{"formula": "gaseous Y(iPr)Cl2", "case": "name: dichloro(isopropyl)yttrium", "xc": "ωB97M-V//ωB97X-D3(BJ)", "contribution of yttrium 5s atomic orbitals to the molecular orbital holding the excess electron in the relaxed anion [%]": 40, "contribution of yttrium 4d atomic orbitals to the molecular orbital holding the excess electron in the relaxed anion [%]": 30, "share of the attached electron's orbital in the relaxed anion not accounted for by the isolated atoms' occupied shells [%]": 24, "root-mean-square (RMS) radius of the orbital occupied by the extra electron in the geometry-optimized anion [Å]": 2.3}